r2SCAN predicts that CaAuCd (Pnma) has a magnetic moment of 0.00 Bohr magnetons per atom.
PBE predicts that Cs2GeI4 (Cmcm) has a magnetic moment of 0.00 Bohr magnetons per atom.
HSE06 predicts that LiZn3AsSe2 (Imm2) has a magnetic moment of 0.00 Bohr magnetons per atom.
r2SCAN predicts that TaGeSb (P4/nmm) has a magnetic moment of 0.00 Bohr magnetons per atom.
r²SCAN+rVV10 predicts that Rb2ZrS3 (Cmcm) has a magnetic moment of 0.00 Bohr magnetons per atom.
r²SCAN+rVV10 gives beta-dipotassium chromate a magnetic moment of 0.00 Bohr magnetons per atom.
r2SCAN gives KH2F3 (Immm) a magnetic moment of 0.00 Bohr magnetons per atom.
r²SCAN+rVV10 predicts that thallium hydroxide (P213) has a magnetic moment of 0.00 Bohr magnetons per atom.